Calculated properties

TiN (Fm-3m, No. 225), ordered alloy with V substituting for 1 of 8 Ti atoms, neutral Ti7VN8 cell of symmetry Fm-3m, in tension along [100], other stresses relaxed by RPBE => tensile Cauchy stress σ at a strain of 13.6% 28.2 GPa, tensile Cauchy stress σ at a strain of 15% 28.1 GPa, tensile Cauchy stress σ at a strain of 17.5% 27.3 GPa
ZrSi2 (Cmcm), Na migration by the vacancy mechanism, on Si's site, paired with a vacancy of Si, axes c < a < b by r2SCAN meta-GGA (remark: not checked against measurements) => solute–vacancy binding energy (positive = attractive) -0.13 eV
theta-Al2O3 (C2/m, No. 12), Si replacing Al, charge 0, spin 1/2, on the Al site with 4 O at a mean 1.77 Å, about C1 symmetry, nucleus: O with 1 Si at 1.70 Å and 2 Al at 1.82 to 1.83 Å, 1.7 Å from the atom with the most spin by HSE06 hybrid DFT (remark: this charge is never the stable one) => ¹⁷O Fermi contact term -170 MHz, ¹⁷O anisotropic hfi parameter (A∥ − a)/2 -14.7 MHz, ¹⁷O quadrupole coupling constant 3.77 MHz, quadrupole asymmetry parameter 0.77, Voronoi atomic spin population ρ 0.104 electrons, integrated s spin density inside the atomic PAW sphere 0.018 electrons
amorphous 3:1:2 indium-gallium-zinc oxide, H atom (neighbours Zn at 1.65 Å (which has 3 O), Zn at 1.87 Å (3 O); nearest O at 2.39 and 2.74 Å) at an O vacancy with one H 2.8 Å away (charge -1; as H on metal; the missing O was bonded to 2 In, 1 Ga and 1 Zn; the metals nearest to the vacant site are In at 1.5 Å, In at 2.1 Å, Zn at 2.2 Å, Ga at 2.2 Å and Ga at 3.4 Å) by LAK on r2SCAN geometries (remark: such values missed their lab check, which had only other elements; a learned potential made the glass; metals trap two of the electrons, and in HSE06 such forms are almost never as stable as charge +1) => quadrupolar coupling C_Q(²H) 0.049 MHz, η (EFG) 0.48
H-covered (12.8 atoms/nm²), Al/Ni-terminated NiAl(110) surface with one Cl adatom added, 0.94 nm² cell by rev-vdW-DF2 (remark: this method missed its lab check on clean surfaces) => binding energy to the surface (negative if bound) -3.39 eV, ΔE_ads relative to the clean surface (positive = weaker adsorption) -0.06 eV
InGaZnO4, knocked-on oxygen atom, layered, Ga/Zn-ordered structure, axes b < a < c, bonded to 3 In and 1 Zn, 182-atom cell at 0 K, kicked along [0.04 1 0.49], 31° from pointing at a bonded neighbour, on a line that passes 1.1 Å from the O atom 2.6 Å ahead by r2SCAN molecular dynamics (remark: this method missed its lab check in oxides; may be off, as a trajectory didn't conserve energy well; from the kinematics of one head-on collision with a free atom) => threshold H ion energy for any lasting displacement damage 88.3 eV, threshold He ion energy for any lasting displacement damage 30.8 eV, threshold B ion energy for any lasting displacement damage 20.5 eV, threshold F ion energy for any lasting displacement damage 19.8 eV, threshold Ar ion energy for any lasting displacement damage 24.1 eV, threshold As ion energy for any lasting displacement damage 34.0 eV
ScAl (Pm-3m, No. 221) by r2SCAN meta-GGA => ΔEf -0.5 eV/atom
cubic Y2O3 (Ia-3, No. 206), H interstitial defect neighboring Ca replacing Y, charge 0, on the Y site with 6 O at 2.28 Å, atom: O with 1 H at 0.99 Å, 3 Y at 2.34 to 2.62 Å, 1 Ca at 2.45 Å and 1 O at 2.80 Å, 1.0 Å from the defect by r2SCAN ΔSCF (remark: such values missed their lab check) => O 1s core-level binding energy shift from the defect-free crystal 2.47 eV, initial-state contribution to the O 1s core-level shift relative to the perfect crystal 1.68 eV, screening contribution to the O 1s binding-energy shift with respect to the pristine crystal 0.79 eV